PBEsol gives Sn₉Si₃O₁₆ (C222) a volume of 14 Å³ per atom. rigid-ion Morse (force field) predicts that BaSrTi₂O₆ (Amm2) ((001) in-plane biaxial strain of -3%) (remark: doubtful: it relaxed to a cell whose proportions differ from the given one's by over 8%) has a volume of 12 Å³ per atom.